First-principles data

amorphous InGaZnO4, In atom (neighbours O at 2.10, 2.11, 2.17 and 2.41 Å; nearest metal Zn at 2.98 Å; 2.06 Å from the defect) with the most spin in its sphere at an O vacancy (charge +1; the missing O was bonded to 2 In and 1 Ga; nearest metals In at 2.1 Å, In at 2.2 Å, Ga at 3.0 Å, In at 3.2 Å and Ga at 3.5 Å) by LAK on r²SCAN geometries (remark: not checked against measurements; a learned potential made the glass; it may ionize in a larger cell; the isotropic part lacks core polarization; this form is never the stable one in HSE06) -> isotropic hyperfine parameter a for In-115 4763 MHz, principal value of A(¹¹⁵In) with the smallest magnitude 4681 MHz, ¹¹⁵In HFCC (intermediate-magnitude principal component) 4682 MHz, ¹¹⁵In HFCC (largest-magnitude principal component) 4927 MHz